First-principles data

We ran r2SCAN on AuLuBa2O6 [No. 225] and found that its electron effective mass is 0.53 electron masses. We ran r2SCAN+rVV10 on Rb5Fr2O2Br3 [No. 139] and found that its mean Bader charge (Fr) is 0.79 e, its mean Bader charge (Rb) is 0.79 e, its mean Bader charge (O) is -1.50 e and its mean Bader charge (Br) is -0.85 e.